| compound | system | method | remark | Fermi level position above the GaAs VBM where the stable charge state changes between +2 and +1 [eV] | Fermi level position above the GaAs VBM where the stable charge state changes between +1 and 0 [eV] |
|---|---|---|---|---|---|
| As dangling bond (backed by two Ga) with S in place of the As near the interface of Al2O3 on As-terminated GaAs(001) | 0.7 Å into the GaAs from interface 1, the upper As-terminated (001) face of GaAs against Al2O3 | HSE06 | one site in one model; one charge is only metastable; the carrier is trapped on other atoms nearby; this method missed its lab check | -0.14 | -0.12 |